Simulation summary

| Crystal | Symmetry | Theory | Remark | Result |
|---|---|---|---|---|
| TiSi2(010) (Cmcm) on tetragonal SnF4(001) | - | r2SCAN+rVV10 with HSE06 band edges | this method failed a lab check: a barrier's change between two metals on one substrate | electron injection barrier 0.153 eV; hole injection barrier 5.39 eV |
| Cr(110) bonded to Ti2N(110) | - | r2SCAN+rVV10 | - | work of interfacial separation per unit area 3.29 J m-2; min(W_sep, 2γ_metal) 3.29 J m-2; equilibrium wetting angle θeq 87.1 deg; interfacial distance 1.83 Å |
| Fm-3m NaBr(100) on I4/mmm Sr2TiO4(001) | - | r2SCAN+rVV10 | - | interface separation energy 0.352 J m-2; shortest interatomic distance across the interface 2.36 Å; dipole potential step across the interface 0.910 eV |
| cubic ZrN(100) with a delafossite PtCoO2(0001) overlayer, lattice match 2 | - | r2SCAN+rVV10 | - | interface separation energy 4.61 J m-2; shortest interatomic distance across the interface 2.27 Å; contact potential difference Φ(film) − Φ(substrate) 2.99 eV |
| P3221 SiO2(01-11) on P-4m2 AlInAs2(100) [zincblende (110)] | - | r2SCAN+rVV10 with HSE06 band edges | - | valence band offset Ev(film) − Ev(substrate) -3.55 eV; conduction band offset Ec(film) − Ec(substrate) 2.91 eV |
| Be2F17H4Li2Lu3NNa | R3 | an optimally tuned hybrid with spin-orbit coupling | - | calculated band gap Eg 12.48 eV |
| hexagonal CdS(0001)A on top of trigonal MgI2(0001) | - | r2SCAN+rVV10 with HSE06 band edges | - | valence band offset Ev(film) − Ev(substrate) 1.11 eV; conduction band offset Ec(film) − Ec(substrate) -0.835 eV |
| Pm-3m SrMg(100) on P63mc BeO(10-10) | - | r2SCAN+rVV10 | - | shortest interatomic distance across the interface 2.48 Å; dipole potential step across the interface 0.149 eV |
| cubic YN(100) on top of cubic In2O3(100) | - | r2SCAN+rVV10 with HSE06 band edges | - | valence band offset Ev(film) − Ev(substrate) 2.73 eV; conduction band offset Ec(film) − Ec(substrate) 1.19 eV |
| CuLi7O10Te2 | P-1 | an optimally tuned hybrid (PBE-based, with a spin-orbit correction) | - | min. direct gap minus Eg (optimally tuned hybrid DFT) 0.11 eV |
| interface of In0.5625Al0.1875Ga0.25As with Al0.1875Ga0.8125As0.0625Sb0.9375, (001) orientation, at the in-plane lattice constant of InP | - | HSE06 + SOC | - | conduction band offset Ec(second layer) − Ec(first layer) 0.744 eV; valence band offset Ev(first layer) − Ev(second layer) -0.809 eV; calculated band gap of the first layer 0.882 eV; calculated band gap of the second layer 0.817 eV |
| Ca2MgCdZr2Ti2O12 | P42 | r2SCAN | - | ρ_calc 4.89 g/cc; decomposition energy (negative if stable) 51 meV per atom; crystal binding energy relative to isolated atoms 6.31 eV per atom |
| cubic C(100) with a body-centered tetragonal In(001) overlayer, lattice match 4 | - | r2SCAN+rVV10 | - | shortest interatomic distance across the interface 2.21 Å |
| I41/a SrWO4(112) on I-42d CaGeN2(110), fit 2 | - | r2SCAN+rVV10 with HSE06 band edges | - | valence band offset Ev(film) − Ev(substrate) -2.34 eV; conduction band offset Ec(film) − Ec(substrate) -0.405 eV |
| TiO2(100) (P42/mnm) on top of trigonal GeO2(10-11) | - | r2SCAN+rVV10 with HSE06 band edges | - | valence band offset Ev(film) − Ev(substrate) 1.30 eV; conduction band offset Ec(film) − Ec(substrate) -0.754 eV |
| cubic BAs(110) with a trigonal MgBr2(0001) overlayer | - | r2SCAN+rVV10 | - | interface separation energy 0.208 J m-2; shortest interatomic distance across the interface 3.69 Å; dipole potential step across the interface -0.125 eV |